DFT results

formula  symmetry  measured  theory  unit-cell parameter a [Å]  c [Å]
tetragonal YRu<sub>2</sub>Ge<sub>2</sub>  #139  a = 4.225, c = 9.837 Å (CeAl2Ga2 type)  r2SCAN  4.242  9.803